{"formula": "monoclinic MgZn4Se4Te", "sg": "Cm", "xc": "r²SCAN+D3(BJ)-ATM", "mean electron effective mass [m_e]": 0.14}
{"formula": "orthorhombic WAl2", "sg": "Cmcm", "xc": "HSE12s", "remark": "without LO-TO splitting", "highest zone-center phonon frequency [cm-1]": 437}
{"formula": "ZrAg5Ga", "sg": "P4/mmm", "xc": "DFT (r2SCAN)", "volume [Å³/atom]": 19.0}
{"formula": "orthorhombic CdHgSeTe", "sg": "I212121", "xc": "hybrid DFT (HSE06)", "calculated band gap [eV]": 0.56}
{"formula": "trigonal Ga5AlP3Sb3", "sg": "P3m1", "xc": "PET-MAD-S 1.6 (machine-learned potential)", "elastic constant C44 [GPa]": 34.33, "Poisson's ratio (Hill average)": 0.248, "Vickers hardness (empirical estimate) [GPa]": 5.700, "longitudinal speed of sound in a polycrystal [km/s]": 4.884, "transverse speed of sound in a polycrystal [km/s]": 2.826, "elastic Debye temperature [K]": 321.9}
{"formula": "tetragonal Zr3Au2Ga", "sg": "P4/mmm", "xc": "PET-OMat-S (machine-learned potential)", "bulk modulus [GPa]": 117}
{"formula": "TiMo3S2Se6", "sg": "P3m1", "case": "-1.5% biaxial strain in the (0001) plane", "xc": "GFN1-xTB (tight binding)", "remark": "doubtful: it relaxed to a cell whose proportions differ from the given one's by over 8%", "calculated band gap [eV]": 0.22}
{"formula": "orthorhombic TaZrC2", "sg": "Pmmn", "case": "on the lattice of TaNbC2", "xc": "DFT-LDA", "density of states within about 0.2 eV of the Fermi level [states/eV per atom]": 0.263}
{"formula": "monoclinic MgTiF6", "sg": "C2/m", "xc": "DFT (PBEsol)", "remark": "without LO-TO splitting", "highest zone-center phonon frequency [cm-1]": 665}
{"formula": "tetragonal ordered Rb0.5Li0.5Cl", "sg": "P4/nmm", "case": "+2.4% uniaxial strain along [001], other dimensions held", "xc": "DFT (r2SCAN)", "static dielectric constant": 7.3}
{"formula": "rhombohedral SrAu3", "sg": "R-3m", "case": "on the lattice of SrZn3", "xc": "DFT (r2SCAN)", "mean distance to the nearest neighbour [Å]": 2.779, "mean distance from the Au site to its 6 nearest neighbours [Å]": 2.815}
{"formula": "cubic MgYInCu", "sg": "F-43m", "case": "on the lattice of MgYAgCu", "xc": "DFT (PBEsol)", "phonon-limited resistivity at 300 K [μΩ cm]": 15.2}
{"formula": "orthorhombic GaAl3N2Sb2", "sg": "Cmm2", "xc": "DFT (PBEsol)", "density of states within about 0.2 eV of the Fermi level [states/eV per atom]": 0.233}
{"formula": "orthorhombic Ba2Ag2Al", "sg": "Immm", "xc": "rVV10", "calculated band gap [eV]": 0.00}
{"formula": "hexagonal BaHOI", "sg": "P63mc", "case": "at 1.5 GPa", "xc": "r²SCANh", "calculated band gap [eV]": 5.15}
{"formula": "SrPdH2", "sg": "R-3m", "xc": "PET-OMat-S (machine-learned potential)", "volume [Å³/atom]": 17.6}
{"formula": "tetragonal La6Zn4AlSn", "sg": "I4/mmm", "xc": "hybrid DFT (HSE06)", "density of states within about 0.4 eV of the Fermi level [states/eV per atom]": 0.686}
{"formula": "trigonal ordered LiSe0.75S0.25", "sg": "P3m1", "case": "+5.4% shear strain between [0001] and [11-20]", "xc": "hybrid DFT (HSE06)", "remark": "without LO-TO splitting", "highest zone-center phonon frequency [cm-1]": 376}
{"formula": "monoclinic Bi2Ti4O11", "sg": "C2/m", "case": "+2% biaxial strain in the (001) plane", "xc": "hybrid DFT (HSE06)", "lowest optical phonon at the zone centre (negative if imaginary) [cm⁻¹]": -79.93}
{"formula": "tetragonal FeCoSn4", "sg": "I422", "xc": "DFT (PBEsol)", "lattice constant a [Å]": 6.318, "lattice constant c [Å]": 5.380, "density [g/cm³]": 9.118, "mean distance to the nearest neighbour [Å]": 2.706, "mean distance from Sn to its 15 nearest neighbours [Å]": 3.130}
{"formula": "tetragonal Ca3SbBr2Cl", "sg": "P4/mmm", "xc": "DFT (PBEsol)", "hole mass (harmonic mean over directions) [m_e]": 0.307, "shear modulus (Hill average) [GPa]": 21.39, "Young's modulus (Hill average) [GPa]": 52.99, "highest zone-centre vibration of the computed cell [cm⁻¹]": 244.7, "energy of mixing from Ca3SbBr3 and Ca3SbCl3 in the Pm-3m structure [meV/atom]": 2.617, "Poisson's ratio (Hill average)": 0.238}
{"formula": "In2S2Se", "sg": "Immm", "xc": "rev-vdW-DF2", "remark": "doubtful: the gap is so narrow that the bands may be inverted", "mean electron effective mass [m_e]": 0.07}
{"formula": "ZrTiSi2", "sg": "Amm2", "xc": "DFT (r2SCAN)", "electron-phonon coupling constant λ": 0.162, "electrons' mean free path at 300 K [nm]": 15.79}
{"formula": "monoclinic BaGeS2", "sg": "Pm", "xc": "DFT (PBEsol)", "shear modulus (Hill average) [GPa]": 24.31, "Young's modulus (Hill average) [GPa]": 61.57, "Poisson's ratio (Hill average)": 0.267, "longitudinal speed of sound in a polycrystal [km/s]": 4.128, "transverse speed of sound in a polycrystal [km/s]": 2.329}
{"formula": "cubic double perovskite Sr2AlTaO6", "case": "at 2.5 GPa", "xc": "PET-OMAD-S (machine-learned potential)", "volume [Å³/atom]": 11.6}
{"formula": "cubic MgRh2", "sg": "Fd-3m", "xc": "hybrid DFT (HSE06)", "volume [Å³/atom]": 15.6}
{"formula": "BaCa4Bi2O2", "sg": "Pmm2", "xc": "MACE-MPA-0 (machine-learned potential)", "volume [Å³/atom]": 27.5}
{"formula": "monoclinic In3GaSe3S", "sg": "Cm", "case": "+1.5% uniaxial strain along [001]", "xc": "rVV10", "remark": "without LO-TO splitting", "highest zone-center phonon frequency [cm-1]": 261}
{"formula": "monoclinic BaHfAs2O8", "sg": "C2/m", "xc": "DFT (r2SCAN)", "calculated band gap [eV]": 4.89}
{"formula": "tetragonal ordered Pd4Te0.5S0.5", "sg": "P-4", "case": "-2.4% biaxial strain in the (001) plane", "xc": "r²SCAN+SOC", "volume [Å³/atom]": 15.9}
{"formula": "triclinic BaPb3Ga4O10", "sg": "P1", "xc": "DFT (PBEsol)", "mean electron effective mass [m_e]": 0.92}
{"formula": "tetragonal LaTaNbAu2", "sg": "I-4m2", "xc": "DFT (PBEsol)", "volume [Å³/atom]": 21.2}